Simulation summary

In4B2As3Sb3 [P3m1, No. 156]
functional: PET-OMat-S (machine-learned potential)
remark: without LO-TO splitting
highest optical phonon frequency at Γ: 558 cm-1

Ge5S3Te2 [C2/m, No. 12]
functional: SevenNet-l3i5 (machine-learned potential)
remark: without LO-TO splitting
highest optical phonon frequency at Γ: 209 cm-1

Cu2SnS3 [Imm2, No. 44], +2% (001) biaxial strain
functional: r²SCAN
remark: without LO-TO splitting
highest optical phonon frequency at Γ: 340 cm-1

In4GaP3Sb2 [R3m], -0.8% biaxial strain in the (11-20) plane
functional: r²SCAN
remark: without LO-TO splitting
highest optical phonon frequency at Γ: 325 cm-1